DFT results

With DFT (r2SCAN), we obtain for CaCd2 in Imma, no. 74 a bulk modulus B0 of 42 GPa.
With r2SCAN+rVV10, we obtain for Pb4Bi2S7 in R-3m, no. 166 an average volume per atom of 26.1 Å³ per atom.
Calculations on PZT 20/80 (Pb5ZrTi4O15) in Cmm2, no. 35 with G0W0 with the Bethe-Salpeter equation (from r2SCAN) yield a calculated G0W0+BSE optical gap of 3.23 eV and a calculated electron–hole binding energy counted in the optical gap E_opt of 0.62 eV.
With DFT (r2SCAN), we obtain for Ge5Te6 (110) in C2/m, no. 12 a specific surface energy of 0.17 J/m2.